DFT results

1. SiBiTe3, sheet: LAK ionization potential 5.46 eV
2. BiPtLa (No. 186), (11-20) face, 9.4 Å thick: PBEsol ionization potential 3.92 eV
3. TlKCl2 (No. 225), (1 1 0) face, 5.3 Å thick: WC ionization potential 5.62 eV
4. fluorite CaF2, (3 1 1) face, 9.8 Å thick: r2SCAN+rVV10 ionization potential 7.77 eV; vs experiment: CaF2 (Fm-3m): ionisation energy 11.96 eV (printed as work function, Fermi energy plus half the gap)
5. PbKF2Br (No. 63), (1 1 0) face, 10.8 Å thick: PBEsol ionization potential 5.35 eV
6. GaInSe2 (No. 156), sheet, 2-layer-thick film: PBEsol+D3 ionization potential 5.69 eV
7. InP (P42/mnm), (100) surface, 17.9 Å film: vdW-DF-cx ionization potential 5.33 eV; vs experiment: InP (F-43m): ionisation energy 5.65 eV ((100) face, cleaned and annealed surface, UV photoemission)
8. PbSr2 (No. 62), (0 0 1) face, 5.0 Å thick: LDA ionization potential 0.96 eV
9. Bi5SbSe2Te7 (No. 8), sheet, layer count 1: HISS ionization potential 5.76 eV
10. VAgK2S4 (No. 70), (0 1 0) face, 16.1 Å thick: r2SCAN ionization potential 5.01 eV
11. BiHgRbBr6 (No. 149), (11-20) face, 14.6 Å thick: mBEEF ionization potential 7.29 eV
12. MgCd4O5 (I-4), (100) surface, 3.9 Å film: mTASK ionization potential 5.44 eV
13. Si2GeSn (No. 42), (0 1 0) face, 4.8 Å slab, dangling bonds saturated with H: EV93 ionization potential 4.57 eV
14. Zn3Cd2S4Se (No. 119), (1 0 0) face, 7.9 Å thick: AM05 ionization potential 5.71 eV
15. CaBa4Te5, (11-20) film, t_film ≈ 10 Å, surface ∥ parent {110}_cubic: HISS ionization potential 4.71 eV
16. AlCd2AgSe4 (No. 121), (1 0 0) face, 12.0 Å thick: r2SCAN ionization potential 6.16 eV
17. Pb5S3Te2 (No. 166), (0 1 0) face, 4.3 Å thick: SOGGA ionization potential 4.61 eV
18. Al2BaS4 (No. 97), (1 0 0) face, 11.5 Å thick: r2SCAN ionization potential 6.37 eV
19. Tl2BeSiTe4, (100) film, thickness ≈ 8 Å, indices referred to the ordered cell, S substituted for the outermost Te: r2SCAN ionization potential 5.98 eV
20. K2PtH4 (P42/mnm), (100) surface, 13.9 Å film: TM ionization potential 4.71 eV
21. Sb6S4Te5 (No. 12), sheet, 2-layer-thick film: r2SCAN ionization potential 5.33 eV
22. AlRbO2 (No. 122), (1 1 0) face, 15.8 Å thick: WC ionization potential 4.42 eV
23. SbSeCl (No. 186), sheet, 2-layer-thick film: LDA (remark: doubtful) ionization potential 6.64 eV
24. CdSn2Te3 (I4/mmm), (100) surface, 4.4 Å film: PBEsol ionization potential 4.87 eV
25. double perovskite PtZnLa2O6, (0 1 0) face, 8.6 Å thick: HISS ionization potential 6.75 eV
26. CuAsO2, neutral oxygen vacancy (VO) in a sheet, 32-site supercell: LDA (remark: doubtful) ionization potential 4.79 eV
27. Cd4MgS2Te3 (No. 160), (11-20) face, 4.4 Å thick: HSE06 ionization potential 6.24 eV
28. GaRb4I5 (No. 79), (1 0 0) face, 11.2 Å thick: r2SCAN ionization potential 5.16 eV
29. KAuCdS2 (P2/c), (010) surface, 10.7 Å film: r2SCAN ionization potential 5.15 eV
30. TeAsI (No. 11), sheet, 4-layer-thick film: rMS-RPBEl ionization potential 5.28 eV
31. BaTlAs (P3m1), (11-20) surface, 6.9 Å film: optB88-vdW ionization potential 3.59 eV
32. Na4GaI5 (C2/m), (100) surface, 19.7 Å film: SCAN ionization potential 5.34 eV